DFT results

- La4IrSe2S in No. 10: GGA-PBEsol density of states within about 0.4 eV of the Fermi level 0.692 states/eV per atom
- Sr4Sn3Ge in No. 25: BEEF-vdW density of states within about 0.4 eV of the Fermi level 0.449 states/eV per atom
- SrAg2InGa in No. 44, Ag_In[0] defect, periodic cell with 25 atoms: r2SCAN meta-GGA density of states within about 0.4 eV of the Fermi level 0.440 states/eV per atom
- trigonal GdH3: HISS density of states within about 0.4 eV of the Fermi level 0.004 states/eV per atom, largest spin moment on one atom 6.896 μB
- V11Ir in C2/m, neutral V vacancy (site 2 of 5), 24-atom cell: HISS+SOC density of states within about 0.4 eV of the Fermi level 0.837 states/eV per atom
- Ru2Rh3CoAl6 in Fmmm: GGA-PBEsol (remark: doubtful) density of states within about 0.4 eV of the Fermi level 0.299 states/eV per atom
- TiCrN2 in P-3m1, Mn substituting for Cr (site 1 of 2), 1 in 12: r2SCAN meta-GGA (remark: not the ground state) density of states within about 0.4 eV of the Fermi level 0.305 states/eV per atom, spin polarisation near the Fermi level 4.55 %, net spin moment of the cell 34.13 μB, largest spin moment on one atom 3.808 μB
- BaMg5Al2 in No. 71, Sr_Ba defect, Sr doping level: 12.5%: rev-vdW-DF2 density of states within about 0.4 eV of the Fermi level 0.432 states/eV per atom
- Sn4S7Te in No. 6, S_Sn[0] defect (site 1 of 4), periodic cell with 24 atoms: r2SCAN+SOC density of states within about 0.4 eV of the Fermi level 0.097 states/eV per atom
- VCu7Ru in No. 44: r2SCAN+D3(BJ)-ATM density of states within about 0.4 eV of the Fermi level 0.492 states/eV per atom
- BaAu2Sn in No. 166, Cu_Au defect, substituted fraction x = 1/16: HSE06 hybrid DFT density of states within about 0.4 eV of the Fermi level 0.325 states/eV per atom
- MgCoPd6 in No. 123, Pt_Pd defect (next to 4 Mg and 8 Pd), substituted fraction x = 1/24: optB86b-vdW density of states within about 0.4 eV of the Fermi level 1.110 states/eV per atom, spin polarisation near the Fermi level -32.96 %, net spin moment of the cell 12.2 μB, largest spin moment on one atom 1.984 μB
- Ir3Pt in No. 123: BEEF-vdW density of states within about 0.4 eV of the Fermi level 1.163 states/eV per atom
- Sr2Mg6Zn3 in No. 157: r2SCAN+D3(BJ) density of states within about 0.4 eV of the Fermi level 0.580 states/eV per atom
- Sr2TaNb4O9 in P4/mmm, N substituting for O (next to 2 Ta), 1 in 18: r2SCAN meta-GGA density of states within about 0.4 eV of the Fermi level 0.164 states/eV per atom
- ScNi4Zn in F-43m, neutral Ni vacancy, 24-atom cell: mBEEF density of states within about 0.4 eV of the Fermi level 0.742 states/eV per atom